crystal & symmetry & system & theory & remark & result & expt. \\
\hline
Pt$_{2}$Co$_{3}$ & Fdd2 & - & PBEsol+DMFT at 600 K with a fixed double counting, paramagnetic & - & paramagnet's gap by DMFT 0.0 eV; mass enhancement by DMFT 2.62; electronic heat capacity coefficient γ by DMFT, per formula unit 102.3 mJ/(mol K²); largest instantaneous local moment along one axis by DMFT 1.79 μB; paramagnet's largest lasting local moment along one axis by DMFT 1.24 μB & - \\
V2Mo2C3 & C2/m & - & PBEsol+DMFT at 600 K with a fixed double counting, paramagnetic & - & paramagnet's gap by DMFT 0.0 eV; mass enhancement by DMFT 1.17; electronic heat capacity coefficient γ by DMFT, per formula unit 10.5 mJ/(mol K²); instantaneous local moment by DMFT 1.746 μB; lasting local moment by DMFT 0.10 μB & - \\
MoVSc & Imma & - & PBEsol+DMFT at 600 K with a fixed double counting, paramagnetic & - & paramagnet's gap by DMFT 0.0 eV; mass enhancement by DMFT 1.30; electronic heat capacity coefficient γ by DMFT, per formula unit 21.2 mJ/(mol K²); largest instantaneous local moment along one axis by DMFT 2.02 μB; paramagnet's largest lasting local moment along one axis by DMFT 0.60 μB & - \\
Ni$_{4}$Co$_{3}$Hf$_{2}$ & C2/m & double counting: fixed, kelvin: 600 & r2SCAN+DMFT at 600 K with a fixed double counting, paramagnetic & - & paramagnet's gap by DMFT 0.0 eV; paramagnet's largest lasting local moment along one axis by DMFT 0.40 μB & - \\
GaNiSr$_{2}$ & R3m & - & r2SCAN+DMFT at 600 K with a fixed double counting, paramagnetic & - & paramagnet's gap by DMFT 0.0 eV; mass enhancement by DMFT 1.08; electronic heat capacity coefficient γ by DMFT, per formula unit 10.1 mJ/(mol K²); largest instantaneous local moment along one axis by DMFT 0.93 μB; paramagnet's largest lasting local moment along one axis by DMFT 0.06 μB & - \\
ZnTi$_{3}$C$_{2}$ MAX phase & - & - & PBEsol+DMFT at 600 K with a fixed double counting, paramagnetic & - & paramagnet's gap by DMFT 0.0 eV; mass enhancement by DMFT 1.11; electronic heat capacity coefficient γ by DMFT, per formula unit 6.1 mJ/(mol K²); largest instantaneous local moment along one axis by DMFT 1.55 μB; paramagnet's largest lasting local moment along one axis by DMFT 0.10 μB & - \\
Ta$_{2}$ZrC$_{3}$ & P$\bar{3}$m1 & double counting: fixed, bands: r2scan, kelvin: 600 & r2SCAN+DMFT at 600 K with a fixed double counting, paramagnetic & - & paramagnet's gap by DMFT 0.0 eV; mass enhancement by DMFT 1.03; paramagnet's largest lasting local moment along one axis by DMFT 0.00 μB; largest instantaneous local moment along one axis by DMFT 1.60 μB & - \\
RuCoMn$_{6}$ & Cmmm & - & r2SCAN+DMFT at 600 K with a fixed double counting, paramagnetic & - & paramagnet's gap by DMFT 0.0 eV; largest instantaneous local moment along one axis by DMFT 3.30 μB; paramagnet's largest lasting local moment along one axis by DMFT 2.95 μB & - \\
AlCo$_{2}$Fe$_{2}$ & R$\bar{3}$m & - & PBEsol+DMFT at 600 K with a fixed double counting, paramagnetic & - & paramagnet's gap by DMFT 0.0 eV; largest instantaneous local moment along one axis by DMFT 2.53 μB; paramagnet's largest lasting local moment along one axis by DMFT 2.18 μB & - \\
Mn2VGe & Fm-3m & j: 1.0, double counting: fixed, kelvin: 600 & r2SCAN+DMFT at 600 K with J = 1 eV and a fixed double counting, paramagnetic & - & paramagnet's gap by DMFT 0.0 eV; paramagnet's largest lasting local moment along one axis by DMFT 2.29 μB; largest instantaneous local moment along one axis by DMFT 2.95 μB & - \\
VTi$_{2}$C$_{3}$ & Immm & - & PBEsol+DMFT at 600 K with a fixed double counting, paramagnetic & - & paramagnet's gap by DMFT 0.0 eV; mass enhancement by DMFT 1.14; electronic heat capacity coefficient γ by DMFT, per formula unit 5.6 mJ/(mol K²); largest instantaneous local moment along one axis by DMFT 1.72 μB; paramagnet's largest lasting local moment along one axis by DMFT 0.13 μB & - \\
NiCuSr$_{2}$N$_{2}$ & Pmmm & double counting: fixed, bands: pbesol, kelvin: 600 & PBEsol+DMFT at 600 K with a fixed double counting, paramagnetic & - & paramagnet's gap by DMFT 0.0 eV; mass enhancement by DMFT 1.69; electronic heat capacity coefficient γ by DMFT, per formula unit 6.3 mJ/(mol K²); paramagnet's largest lasting local moment along one axis by DMFT 0.25 μB; largest instantaneous local moment along one axis by DMFT 1.08 μB & - \\
L10 NiFe & P4/mmm & - & PBEsol+DMFT at 600 K with a fixed double counting, paramagnetic & - & paramagnet's gap by DMFT 0.0 eV; largest instantaneous local moment along one axis by DMFT 2.56 μB; paramagnet's largest lasting local moment along one axis by DMFT 2.19 μB & - \\
NiRh4Si2 & R-3m & double counting: fixed, kelvin: 600 & r2SCAN+DMFT at 600 K with a fixed double counting, paramagnetic & - & paramagnet's gap by DMFT 0.0 eV; mass enhancement by DMFT 1.46 & - \\
GaCoMg & Imma & - & PBEsol+DMFT at 600 K with a fixed double counting, paramagnetic & - & paramagnet's gap by DMFT 0.0 eV; mass enhancement by DMFT 2.00; electronic heat capacity coefficient γ by DMFT, per formula unit 20.0 mJ/(mol K²); largest instantaneous local moment along one axis by DMFT 1.44 μB; paramagnet's largest lasting local moment along one axis by DMFT 0.56 μB & - \\
Li5IrZn2 & R-3m & double counting: fixed, bands: pbesol, kelvin: 600 & PBEsol+DMFT at 600 K with a fixed double counting, paramagnetic & - & paramagnet's gap by DMFT 0.0 eV; mass enhancement by DMFT 1.00; electronic heat capacity coefficient γ by DMFT, per formula unit 7.6 mJ/(mol K²); paramagnet's largest lasting local moment along one axis by DMFT 0.00 μB; largest instantaneous local moment along one axis by DMFT 1.05 μB & - \\
Co$_{9}$Ge$_{4}$B$_{2}$ & I$\bar{4}$2m & - & PBEsol+DMFT at 600 K with a fixed double counting, paramagnetic & - & paramagnet's gap by DMFT 0.0 eV; mass enhancement by DMFT 1.52; electronic heat capacity coefficient γ by DMFT, per formula unit 56.6 mJ/(mol K²); largest instantaneous local moment along one axis by DMFT 1.42 μB; paramagnet's largest lasting local moment along one axis by DMFT 0.27 μB & - \\
IrFe$_{2}$ & I4/mmm & double counting: fixed, bands: r2scan, kelvin: 600 & r2SCAN+DMFT at 600 K with a fixed double counting, paramagnetic & - & paramagnet's gap by DMFT 0.0 eV; paramagnet's largest lasting local moment along one axis by DMFT 2.26 μB; largest instantaneous local moment along one axis by DMFT 2.60 μB & - \\
Nd3CoGe2 & Pnma & - & PBEsol+DMFT at 600 K with a fixed double counting, paramagnetic & 4f levels left out; 4f moments left out & paramagnet's gap by DMFT 0.0 eV; mass enhancement by DMFT 1.14; electronic heat capacity coefficient γ by DMFT, per formula unit 11.6 mJ/(mol K²); instantaneous local moment by DMFT 1.484 μB; lasting local moment by DMFT 0.23 μB & - \\
FeMn$_{7}$ & Fm$\bar{3}$m & - & PBEsol+DMFT at 600 K with a fixed double counting, paramagnetic & - & paramagnet's gap by DMFT 0.0 eV; largest instantaneous local moment along one axis by DMFT 3.41 μB; lasting local moment by DMFT 3.13 μB & - \\
Ti$_{5}$Sb & P$\bar{6}$2m & double counting: fixed, bands: r2scan, kelvin: 600 & r2SCAN+DMFT at 600 K with a fixed double counting, paramagnetic & - & paramagnet's gap by DMFT 0.0 eV; mass enhancement by DMFT 1.20; electronic heat capacity coefficient γ by DMFT, per formula unit 20.9 mJ/(mol K²); lasting local moment by DMFT 0.16 μB; instantaneous local moment by DMFT 1.654 μB & - \\
NbHf$_{4}$ScSi$_{4}$ & Pm & double counting: fixed, bands: r2scan, kelvin: 600 & r2SCAN+DMFT at 600 K with a fixed double counting, paramagnetic & - & paramagnet's gap by DMFT 0.0 eV; mass enhancement by DMFT 1.02; electronic heat capacity coefficient γ by DMFT, per formula unit 15.5 mJ/(mol K²); paramagnet's largest lasting local moment along one axis by DMFT 0.10 μB; largest instantaneous local moment along one axis by DMFT 1.72 μB & - \\
V$_{3}$N$_{2}$ & Pmn2$_{1}$ & double counting: fixed, bands: r2scan, kelvin: 600 & r2SCAN+DMFT at 600 K with a fixed double counting, paramagnetic & - & paramagnet's gap by DMFT 0.0 eV; mass enhancement by DMFT 1.31; electronic heat capacity coefficient γ by DMFT, per formula unit 10.6 mJ/(mol K²); paramagnet's largest lasting local moment along one axis by DMFT 0.21 μB; largest instantaneous local moment along one axis by DMFT 1.78 μB & - \\
Nb$_{3}$CoS$_{6}$ & P6$_{3}$22 & - & PBEsol+DMFT at 600 K with a fixed double counting, paramagnetic & - & paramagnet's gap by DMFT 0.0 eV; mass enhancement by DMFT 2.56; electronic heat capacity coefficient γ by DMFT, per formula unit 44.3 mJ/(mol K²); instantaneous local moment by DMFT 1.761 μB; lasting local moment by DMFT 1.31 μB & band gap = 0 eV (metallic, no gap) \\
Ti5NbC3 & C2/m & - & r2SCAN+DMFT at 600 K with a fixed double counting, paramagnetic & - & paramagnet's gap by DMFT 0.0 eV; mass enhancement by DMFT 1.14; electronic heat capacity coefficient γ by DMFT, per formula unit 13.2 mJ/(mol K²); largest instantaneous local moment along one axis by DMFT 1.70 μB; paramagnet's largest lasting local moment along one axis by DMFT 0.10 μB & - \\
Ti5Ga4 & P63/mcm & double counting: fixed, bands: pbesol, kelvin: 600 & PBEsol+DMFT at 600 K with a fixed double counting, paramagnetic & - & paramagnet's gap by DMFT 0.0 eV; mass enhancement by DMFT 1.26; electronic heat capacity coefficient γ by DMFT, per formula unit 35.0 mJ/(mol K²); paramagnet's largest lasting local moment along one axis by DMFT 0.34 μB; largest instantaneous local moment along one axis by DMFT 1.671 μB & - \\
TmMn6Sn6 & P6/mmm & - & PBEsol+DMFT at 600 K with a fixed double counting, paramagnetic & 4f levels left out; 4f moments left out & paramagnet's gap by DMFT 0.0 eV; largest instantaneous local moment along one axis by DMFT 3.33 μB; paramagnet's largest lasting local moment along one axis by DMFT 3.05 μB & - \\
ZnIr$_{4}$Sc$_{3}$ & Im$\bar{3}$m & double counting: fixed, bands: pbesol, kelvin: 600 & PBEsol+DMFT at 600 K with a fixed double counting, paramagnetic & - & paramagnet's gap by DMFT 0.0 eV; mass enhancement by DMFT 1.04; electronic heat capacity coefficient γ by DMFT, per formula unit 5.8 mJ/(mol K²); paramagnet's largest lasting local moment along one axis by DMFT 0.00 μB; largest instantaneous local moment along one axis by DMFT 1.24 μB & - \\